Calculated properties

ωB97M-V//ωB97X-D3(BJ) gives the gas-phase DEA reaction MoHF + e⁻ → MoF⁻ + H (remark: not checked against measurements; a ground state's spin is unsure) a thermochemical threshold Eth(0 K) of 1.72 eV.